Simulation summary

Tl<sub>2</sub>ZrO<sub>3</sub> (space group Cmcm, #63)
functional: HSEsol
net moment: 0.00 μB per atom